{"compound": "SiO2(101) (α-cristobalite, 4.9 single silanols/nm²)", "system": "band of the Hf-N stretch of N bonded to two C and Hf (mixed with the skeletal bend at N bonded to two C and Hf; the lower in wavenumber of 2 such; one mode per cell) at the reacting site after the step O-H* + HfCp(NMe2)3 → O-Hf(C5H5)(NMe2)2* + HNMe2, cell area 1.6 nm²", "method": "rev-vdW-DF2", "remark": "not checked against measurements; the product may have lower forms", "IR intensity per cell from the dynamic dipole normal to the surface [km/mol]": 0.2}
{"compound": "Ir(111) with no preadsorbed species", "system": "band of the C-H stretch of CH3 bonded to N (the higher in wavenumber of 2 such; 4 modes per cell) at the reacting site after the step Hf(NMe2)4 → Hf(NMe2)3* + NMe2*, cell area 1.0 nm²", "method": "GGA-PBEsol", "remark": "not checked against measurements; the product may have lower forms", "IR intensity per cell from the dynamic dipole normal to the surface [km/mol]": 37}
{"compound": "(0001) surface of β-Si3N4 bearing 6.0 NH2 and 6.0 NH per square nanometer", "system": "band of the antisymmetric N-H stretch of weakly hydrogen-bonded NH2 bonded to Si (one mode per cell) at the reacting site before the step N-HfCl(NH2)2* + NH3 → N-Hf(NH2)3* + HCl (earlier: HfCl4 binds at N-H and loses Cl as HCl, then NH3 replaces the grafted group's Cl with NH2, releasing HCl (twice)), cell area 1.5 nm²", "method": "GGA-PBEsol", "remark": "not checked against measurements; rough, from few k-points", "IR band intensity per simulation cell (sum over both field directions parallel to the surface) [km/mol]": 42}
{"compound": "NH2/H-terminated GaN(10-10) (one NH2 on each surface Ga, one H on each surface N)", "system": "band of the antisymmetric Ga-N stretch of NH bonded to three Ga (mixed with the Ga-N stretch of NH2 bonded to Ga; 11 modes per cell), cell area 1.0 nm²", "method": "rev-vdW-DF2", "remark": "not checked against measurements; less sure, as it couples to atoms that were held", "IR intensity per cell from the dynamic dipole normal to the surface [km/mol]": 12}
{"compound": "Ge(100)-(2×1), with one OH and one H on each dimer, and every OH on the same side of the row", "system": "band of the umbrella of CH3 bonded to N (3 modes per cell) at the reacting site after the step O-H* + Hf(NEtMe)4 → O-Hf(NEtMe)3* + HNEtMe, 1.3 nm² cell", "method": "r²SCAN+rVV10", "remark": "not checked against measurements; the product may have lower forms", "IR intensity per cell from the dynamic dipole normal to the surface [km/mol]": 0.2}
{"compound": "H–Si(100)(2×1) with one Si–H bond per dimer atom", "system": "band of the bend of SiH bonded to three Si (mixed with the symmetric Si-C stretch of CH3 bonded to Si; 2 modes per cell) at the reacting site after the step Si-H* + SiMe3Cl → Si-SiMe3* + HCl, cell area 1.2 nm²", "method": "rev-vdW-DF2", "remark": "not checked against measurements; the product may have lower forms", "IR intensity per cell from the dynamic dipole normal to the surface [km/mol]": 2.1}
{"compound": "bare a-InGaZnO4", "system": "band of the symmetric C-H stretch of CH3 bonded to Al (the lower in wavenumber of 2 such; one mode per cell) at the reacting site before the step AlMe2* → AlMe* + Me* (earlier: AlMe3 monomer dissociates at its bond to Me), cell area 1.2 nm²", "method": "r²SCAN+rVV10", "remark": "not checked against measurements; one small patch, and a learned potential made the glass", "IR intensity per cell from the dynamic dipole normal to the surface [km/mol]": 4.4}
{"compound": "Mo(110) with no preadsorbed species", "system": "band of the antisymmetric C-H stretch of CH3 bonded to Ga (2 modes per cell) at the reacting site after the step GaMe3 → GaMe2* + Me*, cell area 1.1 nm²", "method": "r²SCAN+rVV10", "remark": "not checked against measurements; the product may have lower forms", "IR intensity per cell from the dynamic dipole normal to the surface [km/mol]": 0.7}